| Crystal | System | Method | Remark | Mean ICOHP of the intact back bonds to Ge before the modification (surface Ge bonded to 1 Cl of the added atoms) [eV] | Mean ICOHP of the intact back bonds to Ge after the modification (surface Ge bonded to 1 Cl of the added atoms) [eV] |
|---|---|---|---|---|---|
| partially Cl-substituted Ge(110):H (one H per top Ge atom, 2.2 H nm⁻² exchanged for Cl) | surface area of 1.36 nm² per cell | r2SCAN+rVV10 | from a provisional projection | -5.32 | -5.32 |